Within r²SCAN+rVV10, cubic CoSi₂ (111) on trigonal Mg₄Ta₂O₉ (0001) (remark: this method failed a lab check: work of separation) is found to have a work of separation per unit area of 0.58 J m⁻².

Within HSE06 + SOC, the GaSb₀.₅As₀.₅–Al₀.₆₂₅In₀.₃₇₅Sb heterointerface on a (001) InAs substrate is found to have a ΔEc (Al0.625In0.375Sb relative to GaSb0.5As0.5) of 0.836 eV, a ΔEv (GaSb0.5As0.5 relative to Al0.625In0.375Sb) of 0.009 eV, a computed energy gap of GaSb0.5As0.5 of 0.299 eV and a computed energy gap of Al0.625In0.375Sb of 1.144 eV.

ML BiOCl supported on TiN (110) was studied in r²SCAN+rVV10 with HSE06 band edges (remark: the sheet didn't stay whole; this method failed a lab check: a barrier's change between two contacts, against spectra), where its hole barrier height equals 3.594 eV.

the interface between Tl (0001) and wolframite-structured InTaO₄ (010) was studied in r²SCAN+rVV10, where its interfacial distance equals 2.38 angstrom.

PtSSe on MoSe2 was studied in HSE06 with r²SCAN's spin-orbit shift, where its computed energy gap of MoSe₂ equals 1.795 eV and its computed energy gap of PtSSe equals 2.111 eV.

4H-SiC (0001) with an Y overlayer was studied in r²SCAN with HSE06 band edges (remark: this method failed its lab check), where its electron barrier height equals 0.88 eV and its hole barrier height equals 2.25 eV.

crystalline W3Zr on amorphous HfO2 with 2 O/nm² between them was studied in r2SCAN (remark: a learned potential made the glass), where its work function Φ of the detached electrode equals 4.410 eV and its ideal work of separation with unrelaxed surfaces equals 3.479 J m⁻².

Within r2SCAN, H-terminated diamond (111) with a ScCu₂Ga overlayer is found to have a specific interfacial energy of 0.46 J m⁻².